Computed values

## interstitial H in amorphous In-Al-Zn oxide (In:Al:Zn = 3:1:2), 154-atom sample no. 6
HSE06 (relaxed in HSE06) results
remark: a learned potential made the glass; the activation energy is too high, to judge by measurements on In-Ga-Zn oxides
effective long-range hopping barrier with the deepest site as energy zero, charge +1: 1.13 eV

## amorphous indium tungsten zinc oxide (In:W:Zn = 3:1:2 in atomic ratio) with interstitial hydrogen, N = 155 atoms, sample 6
HISS results
remark: a learned potential made the glass; the activation energy is too high, to judge by measurements on In-Ga-Zn oxides
effective long-range hopping barrier with the deepest site as energy zero, charge +1: 1.35 eV

## O vacancy in amorphous In–Ga–Zn–O with a cation ratio In:Ga:Zn of 10:1:1, N = 177 atoms, sample 1
HSE06 hybrid DFT results
remark: a learned potential made the glass; not checked against measurements; a lower path may be missing
effective long-range hopping barrier with the deepest site as energy zero, charge +2: 1.76 eV

## amorphous indium silicon zinc oxide (In:Si:Zn = 3:1:2 in atomic ratio) with interstitial hydrogen, N = 145 atoms, sample 4
DD-PBE0 results
remark: a learned potential made the glass; the activation energy is too high, to judge by measurements on In-Ga-Zn oxides
effective long-range hopping barrier with the deepest site as energy zero, charge +1: 1.14 eV

## interstitial hydrogen in amorphous tin zinc oxide (Sn:Zn = 1:1), N = 155 atoms, sample 4
HSE06 (relaxed in HSE06) results
remark: a learned potential made the glass; the activation energy is too high, to judge by measurements on In-Ga-Zn oxides
effective long-range hopping barrier with the deepest site as energy zero, charge +1: 1.32 eV

## an O vacancy in amorphous Ga-Zn oxide (Ga:Zn = 5:1), 174-atom sample no. 4
HSE06 hybrid DFT results
remark: a learned potential made the glass; not checked against measurements; corrected for the glass's own relaxation
effective long-range hopping barrier with the deepest site as energy zero, charge +2: 1.59 eV